Simulation summary

crystal  case  theory  remark  quadrupole coupling C_Q of ¹¹⁵In [MHz]  field-gradient asymmetry η
amorphous form of InGaZnO₄  In atom (bonded to 6 O; 3.30 Å from the defect) at an O vacancy holding two H (charge 0; as two H on metals; the missing O was bonded to 2 In and 1 Zn; nearest metals In at 2.0 Å, In at 2.4 Å, Zn at 3.2 Å, Ga at 3.3 Å and Ga at 3.6 Å)  r2SCAN  such values missed their lab check, which had only other elements; a learned potential made the glass  -216  0.22